With r2SCAN ΔSCF on r2SCAN+rVV10 geometries, we obtain for a surface Mg atom (bonded to 5 O, and to O of the adsorbate; 0.1 Å above the adsorbate-free surface's top heavy atom) beside intact adsorbed AlMe2(OiPr) on clean MgO(100) slab (adsorbed at an areal density of 0.71/nm²) (remark: its lab check passed, but had no case like this) a magnesium 2p3/2 core-electron binding energy shift (ΔCEBE) from the same level in the substrate of 0.38 eV, an initial-state contribution to the Mg 2p3/2 core-level shift relative to the substrate peak of 0.21 eV and a final-state component of the Mg 2p3/2 CLS (referenced to the substrate line) of 0.17 eV.